Calculated properties

With r2SCAN+rVV10 on rescaled rev-vdW-DF2 geometries, we obtain for tetragonal MoSi2(110) (Mo/Si-terminated) with N in a subsurface interstitial site (3 N adatoms per cell (5.6 nm⁻²), the most weakly bound one moved to its preferred subsurface site no deeper than 2.15 Å while the rest remain adsorbed) (remark: the same calculation in rev-vdW-DF2 missed its lab check on pure metals; metastable, as a structure with another adatom moved lies lower) an energy relative to adsorbed N of 1.17 eV. With RPBE on rescaled rev-vdW-DF2 geometries, we obtain for subsurface N_i in Pt(111) (most favorable subsurface site in the 2.15–4.3 Å depth range for the most weakly adsorbed atom at a coverage of 10.6 N atoms per nm² (5 per supercell), the rest left on the surface) (remark: the same calculation in rev-vdW-DF2 missed its lab check on pure metals; reference state: metastable, as a structure with two adatoms bonded lies lower) an energy relative to adsorbed N of -0.43 eV. Calculations on N in a subsurface interstitial site below the mixed Si–Ti terminated (131) face of C54-phase TiSi2 (axes a < b < c, the most weakly bound atom of an adsorbed layer of 9.5 N atoms/nm² (7 per cell), with the others left on the surface, most stable site 2.15 to 4.3 Å deep) with r2SCAN+rVV10 on rescaled rev-vdW-DF2 geometries (remark: the same calculation in rev-vdW-DF2 missed its lab check on pure metals; the layer reconstructs the surface, and other reconstructions may be lower) yield an energy relative to adsorbed N of 1.67 eV. Calculations on subsurface interstitial N under the Al-terminated Al3Ti(110) surface (the most weakly bound atom of an adsorbed layer of 10.0 N atoms/nm² (7 per cell), with the others left on the surface, most stable site 2.15 to 5 Å deep) with RPBE on rescaled rev-vdW-DF2 geometries (remark: the same calculation in rev-vdW-DF2 missed its lab check on pure metals; the layer reconstructs the surface, and other reconstructions may be lower; a whole plane shifted sideways, so it may depend on the slab's size; reference state: metastable, as a structure with a displaced host atom lies over 1 eV lower) yield an energy relative to adsorbed N of 0.09 eV.